Simulation summary

| formula | space group | case | theory | remark | result |
|---|---|---|---|---|---|
| body-centered cubic Nb | - | Rh(Nb) defect, 1/32 substitution | r2SCAN+SOC | - | density of electronic states g(E) within roughly 0.4 eV on either side of the Fermi level 1.266 states/eV per atom |
| Ba4AsBr5 (1 0 0) | Immm | 7.3-Å-thick slab | r²SCAN | - | average nearest-neighbor distance ⟨d_NN⟩ 3.157 angstrom; separation of the film's two opposite outermost atomic planes 5.146 angstrom; minimum interatomic distance 3.069 angstrom |
| Sc2Pd2Ga | Immm | (100) surface, 8.5 Å film | PBEsol+D3(BJ)+SOC | - | E_vac − E_F 4.16 eV |
| CoPt3 | R-3m | - | r²SCAN | - | formation enthalpy -0.09 eV/atom |
| ZrTi4N5 | I4/m | P substituting for N (next to 5 Ti and 1 Zr), 1 in 15 | PBEsol | - | density of electronic states g(E) within roughly 0.4 eV on either side of the Fermi level 0.431 states/eV per atom |
| CaPt3P | I4mm | neutral P(i) defect, 25-atom supercell, elemental reference states | TM | doubtful: it includes the strain energy of another functional's geometry | formation energy 1.39 eV |
| ordered Cu2SiTe2.5Se0.5 | P1 | - | LDA | doubtful: it includes the strain energy of another functional's geometry | excess enthalpy over a mechanical mixture of Cc Cu2SiSe3 and Cc Cu2SiTe3 18.42 meV/atom |
| InAlNSb | P3m1 | neutral Al(In) defect, 36-atom supercell, elemental reference states | MACE-MPA-0 (machine-learned potential) | - | formation energy -1.16 eV |
| In2Al5P2As5 | R3m | S(As) defect (site 1 of 5), 1/20 substitution | r²SCAN | - | substitution energy 0.40 eV |
| Cu2GeSTeSe | P1 | - | r²SCAN | - | density of electronic states g(E) within roughly 0.4 eV on either side of the Fermi level 0.270 states/eV per atom; excess enthalpy over a mechanical mixture of Imm2 Cu2GeSSe2 and Imm2 Cu2GeSTe2 9.631 meV/atom |
| K2Sn2S5 | C2/c | Cl(S) defect (site 1 of 3), 1/20 substitution | r2SCAN+rVV10 | doubtful: it includes the strain energy of another functional's geometry | substitution energy 0.08 eV |
| MoInO4 | C2/c | - | MACE-MPA-0 (machine-learned potential) | - | bulk modulus B 125 GPa |
| TiTa3Nb2C3 | P3m1 | neutral Nb(Ta) defect (site 3 of 3), 36-atom supercell, elemental reference states | HSE06 | doubtful: it includes the strain energy of another functional's geometry | formation energy 0.13 eV |
| TaW2 | C2/m | - | N12 | - | density of electronic states g(E) within roughly 0.2 eV on either side of the Fermi level 0.424 states/eV per atom |
| Sr2Pt3Zn6 | - | thin (10-10)-oriented layer, ≈13-Å-thick layer with the outermost Pt substituted by Ag, indices in the ordered crystal's lattice basis | r²SCAN | - | E_vac − E_F 3.37 eV |
| ordered GaTe0.5Se0.5 | P63mc | isolated sheet, thickness of 3 layers | PET-MAD-S 1.6+D3(BJ) (machine-learned potential) | - | energy of cleavage 0.31 J/m² |
| MoPd7 (1 0 0) | I4/mmm | 5.8-Å-thick slab | r²SCAN | - | calculated E_gap 0.00 eV |
| Pb3CdSSe3 (0 1 0) | Cm | 4.2-Å-thick slab | HISS | - | electron affinity (EA) 2.89 eV |
| Ti6Ag3Au5 | Amm2 | - | MACE-MPA-0 (machine-learned potential) | - | Voigt–Reuss–Hill shear modulus 45.34 GPa; Young's modulus (Voigt–Reuss–Hill average) 122.5 GPa; maximum phonon frequency at Γ (simulation cell) 251.6 cm-1; excess enthalpy over a mechanical mixture of I4/mmm Ti3Au4 and I4/mmm Ti3Ag4 -10.72 meV/atom; Voigt-Reuss-Hill Poisson ratio ν_VRH 0.350; polycrystalline longitudinal sound velocity 4.224 km s⁻¹ |
| NiAgAl3 | R3m | - | r²SCAN | - | density of electronic states g(E) within roughly 0.4 eV on either side of the Fermi level 0.473 states/eV per atom |
| CaIr2GaSi | P4/nmm | - | r²SCAN | - | density of electronic states g(E) within roughly 0.2 eV on either side of the Fermi level 0.299 states/eV per atom |
| HfNi2Te3 (0 0 1) | C2/m | 21.3-Å-thick slab | r2SCAN+rVV10 | - | density of electronic states g(E) within roughly 0.2 eV on either side of the Fermi level 0.788 states/eV per atom |
| MnZnF4 | Pnc2 | - | HSE06 | not the ground state | calculated largest energy gap near the Fermi level 3.836 eV; calculated E_gap (HOMO-LUMO) 3.836 eV; largest on-site spin moment 4.444 μB |
| CrAl2 | - | thin (001)-oriented layer, about 12 Å thick, with indium in place of the outermost aluminum | PBEsol | - | average nearest-neighbor distance ⟨d_NN⟩ 2.633 angstrom; thickness t measured between outermost atomic centres 10.60 angstrom; distance from a substituted site to the nearest host atom in the film 2.788 angstrom |
| In10N2AsP5Sb2 | Pm | - | PET-OMAD-S (machine-learned potential) | - | formation enthalpy 0.01 eV/atom |
| Y4N2SSe2 | C2/m | - | HSE06 | - | directionally averaged hole effective mass (harmonic mean) 0.806 m_0; optical transition energy (median) 6.620 eV |
| Ti2IrNiCu2Al2 | P-4m2 | Zn(Cu) defect (site 1 of 2), 1/8 substitution | HSE06 | doubtful: it includes the strain energy of another functional's geometry | substitution energy 0.11 eV |
| Cu2HgSnTe4 | I-42m | Mg substituting for Hg, 1 in 4 | HSE06 | - | calculated largest energy gap near the Fermi level 0.530 eV; calculated E_gap (HOMO-LUMO) 0.530 eV |
| LaPt6Ge3Si | P-6m2 | Ni(Pt) defect (11-fold site), 1/18 substitution | BEEF-vdW | - | density of electronic states g(E) within roughly 0.4 eV on either side of the Fermi level 0.451 states/eV per atom |
| chalcopyrite CdGeAs2 | - | P(As) defect, 1/16 substitution | LDA | doubtful: it includes the strain energy of another functional's geometry | substitution energy -0.02 eV |
| AgGaSe2 | P-4m2 | neutral Ag(Se) defect, 32 atoms/cell | PBEsol | doubtful | total magnetic moment per cell 0.330 μB; largest on-site spin moment 0.030 μB |
| Zr4Nb4BiSb3 | Amm2 | - | r²SCAN | - | bulk modulus B 129 GPa |